## bare W(110) surface, ordered monolayer of the thiol C6H6S (R-SH → RS* + ½ H2, R = phenyl), 4.04 molecules per nm², 2 per cell
r2SCAN+rVV10 on rev-vdW-DF2 geometries results
remark: this kind of calculation missed its lab check; such changes were mostly too negative
change in work function on coating: -2.05 eV

## reaction TiNF2* + H* → TiNF* + HF* on the N/Ti-terminated TiN(100) surface
RPBE//rev-vdW-DF2 results
remark: freeing the products takes more than this barrier; a reactant or product has no intact minimum
activation barrier from the separately adsorbed reactants: 2.02 eV

## beta-Si3N4 in P63/m, C on N's site next to Ti on Si's site, charge -1, on the N site with 3 Si at 1.73 to 1.74 Å
r²SCAN results
remark: such values missed their lab check
initial-state N 1s binding-energy shift from the perfect crystal (mean over 2 atoms 3.5 Å from the defect's centre): -0.60 eV
initial-state N 1s binding-energy shift from the perfect crystal (mean over 2 atoms 3.6 Å from the defect's centre): -0.59 eV
initial-state N 1s binding-energy shift from the perfect crystal (one atom 3.9 Å from the defect's centre): -0.21 eV

## bare (110) face of RuAl, Si atom (bonded to C and 3 Cl) of intact adsorbed SiMeCl3, coverage 1.00 per nm²
RPBE ΔSCF on r2SCAN+rVV10 geometries results
remark: its lab check passed, but had no case like this; at best metastable, as a reacted form is lower
core-level Si 2p3/2 binding energy (from the Fermi level, calibrated to one measured line): 102.75 eV